| Compound | Symmetry | System | Functional | Result |
|---|---|---|---|---|
| SnPtTe4 | - | (110)-oriented film, parent-cubic {100} orientation, thickness of about 11 Å, with replacement of the outermost platinum by hafnium | DFT (PBEsol) | ⟨dNN⟩ 2.746 Å; height difference Δz between the highest and lowest atoms 9.227 Å; separation between a replacement atom and the closest atom in the rest of the thin film 2.739 Å |
| (110) FeCoNi2 surface | Pmm2 | 4.1 Å thick layer | DFT (PBE) | ⟨dNN⟩ 2.410 Å; extent of the slab's atomic coordinates along the surface normal 2.034 Å; minimum atomic pair distance r_min 2.386 Å |
| (101) bismuth oxyselenide surface | I4/mmm | 11.2 Å thick layer | DFT (PBE) | ⟨dNN⟩ 2.364 Å; extent of the slab's atomic coordinates along the surface normal 9.778 Å; minimum atomic pair distance r_min 2.180 Å |
| Pt2Ni3 | C2/m | (001) surface, 4.1 Å film | DFT (PBEsol) | ⟨dNN⟩ 2.473 Å; extent of the slab's atomic coordinates along the surface normal 2.895 Å; minimum atomic pair distance r_min 2.473 Å |
| (101) Ca3Cu2O4Cl2 surface | I4/mmm | 7.6 Å thick layer | DFT (PBE) | ⟨dNN⟩ 2.209 Å; extent of the slab's atomic coordinates along the surface normal 7.463 Å; minimum atomic pair distance r_min 1.907 Å |
| Ti2V2CN | C2/m | (100) surface, 3.4 Å film | DFT (PBEsol) | ⟨dNN⟩ 1.954 Å; extent of the slab's atomic coordinates along the surface normal 2.772 Å; minimum atomic pair distance r_min 1.890 Å |
| (110) B2 W0.5Mo0.5 surface | - | 17.8 Å thick layer | DFT (r2SCAN) | ⟨dNN⟩ 2.700 Å; extent of the slab's atomic coordinates along the surface normal 15.54 Å; minimum atomic pair distance r_min 2.646 Å |
| Hf2Se3Te | Cm | sheet, 2 layers | PBE+D3(BJ) | ⟨dNN⟩ 2.700 Å; height difference Δz between the highest and lowest atoms 9.753 Å; average interlayer spacing 6.301 Å |
| Sr2CaF6 | P-3m1 | (11-20) surface, 3.9 Å film | DFT-LDA | ⟨dNN⟩ 2.263 Å; extent of the slab's atomic coordinates along the surface normal 2.103 Å; minimum atomic pair distance r_min 2.193 Å |
| (100) LaSi2TaO8 surface | I-4m2 | 6.9 Å thick layer | DFT (PBE) | ⟨dNN⟩ 1.741 Å; extent of the slab's atomic coordinates along the surface normal 6.052 Å; minimum atomic pair distance r_min 1.588 Å |
| zinc-blende AlP | F-43m | (110) surface, 11.7 Å film | DFT (PBE) | ⟨dNN⟩ 2.359 Å; extent of the slab's atomic coordinates along the surface normal 10.12 Å; minimum atomic pair distance r_min 2.335 Å |
| CoAg2Sn2 | P-6m2 | (11-20) surface, 6.6 Å film | DFT (PBEsol) | ⟨dNN⟩ 2.625 Å; extent of the slab's atomic coordinates along the surface normal 4.577 Å; minimum atomic pair distance r_min 2.492 Å |
| (11-20) copper indium telluride surface | P3m1 | 6.6 Å thick layer | DFT (PBE) | ⟨dNN⟩ 2.616 Å; extent of the slab's atomic coordinates along the surface normal 4.767 Å; minimum atomic pair distance r_min 2.536 Å |
| (100) ordered Hf0.5Ti0.5Si surface | Pmn2_1 | 5.5 Å thick layer | DFT (PBEsol) | ⟨dNN⟩ 2.481 Å; extent of the slab's atomic coordinates along the surface normal 3.931 Å; minimum atomic pair distance r_min 2.387 Å |
| (100) rutile hafnia surface | - | 12.0 Å thick layer | DFT (PBEsol) | ⟨dNN⟩ 2.014 Å; extent of the slab's atomic coordinates along the surface normal 11.57 Å; minimum atomic pair distance r_min 1.969 Å |
| Ti3N2 | R-3c | (0001) surface, 9.5 Å film | DFT (r2SCAN) | ⟨dNN⟩ 2.006 Å; extent of the slab's atomic coordinates along the surface normal 8.897 Å; minimum atomic pair distance r_min 1.919 Å |